Calculated properties

compound  symmetry  method  result
PdPt₃In₂Te₆  P3̄m1, No. 164  r2SCAN+rVV10  main component V_zz of the EFG tensor at Pt 19.2 ×10²¹ V/m²; EFG asymmetry (Pt) 0.15
Y₃Os₄Ge₁₃  Pm3̄n, No. 223  DFT-r2SCAN  main component V_zz of the EFG tensor at Os 3.97 ×10²¹ V/m²; EFG asymmetry (Os) 0.00; magnitude of C_Q(Os) 82.5 MHz; highest nuclear quadrupole resonance frequency of osmium 41.2 MHz
Ta₂RhPt  Cmmm, No. 65  DFT-r2SCAN  main component V_zz of the EFG tensor at Pt 14.3 ×10²¹ V/m²; EFG asymmetry (Pt) 0.91
CaIrGe  Pnma, No. 62  DFT-r2SCAN  main component V_zz of the EFG tensor at Ir -5.89 ×10²¹ V/m²; EFG asymmetry (Ir) 0.82
TlAg₂AuBr₈  P1̄, No. 2  r2SCAN+rVV10  main component V_zz of the EFG tensor at Au -5.24 ×10²¹ V/m²; EFG asymmetry (Au) 0.41
La₈Rh₂IrPt  P2/m, No. 10  DFT-r2SCAN  main component V_zz of the EFG tensor at Pt -23.8 ×10²¹ V/m²; EFG asymmetry (Pt) 0.76
CoIr₂Ga₄  R3̄m, No. 166  DFT-r2SCAN  main component V_zz of the EFG tensor at Ir 2.07 ×10²¹ V/m²; EFG asymmetry (Ir) 0.00
Cr₂Rh₃Pt₄  C2/m, No. 12  DFT-r2SCAN  main component V_zz of the EFG tensor at Cr -0.16 ×10²¹ V/m²; EFG asymmetry (Cr) 0.77; magnitude of C_Q(Cr) 0.575 MHz